r²SCAN gives PNO (P3₂) a volume of 11.2 A^3/atom.
r2SCAN+D3(BJ)-ATM predicts that TiRhCu (C2/c) has a volume of 13.7 A^3/atom.
r²SCAN predicts that Nb₈Ni₃Ru (C2/m) has a volume of 15.8 A^3/atom.
HSE06 predicts that LiAgTe (Cmme) has a volume of 27.6 A^3/atom.